DFT results

| crystal | symmetry | theory | result |
|---|---|---|---|
| Pb8Cd(BO3)6 | R-3, #148 | DFT-r2SCAN | net spin moment 0.00 μB per atom |
| CaEu2Ag2 | R-3, #148 | DFT-r2SCAN | mass density 6.06 g/cm^3; energy above the convex hull of competing phases 4 meV atom⁻¹; cohesive energy E_c 2.69 eV atom⁻¹; density of states at the Fermi energy 0.78 per eV per atom |